| Formula | Symmetry | Case | Functional | Density of states within about 0.4 eV of the Fermi energy [states/eV per atom] |
|---|---|---|---|---|
| ScCoIn5 | P4/mmm | neutral Sc-on-Co antisite, 28-atom cell | r2SCAN+rVV10 | 0.483 |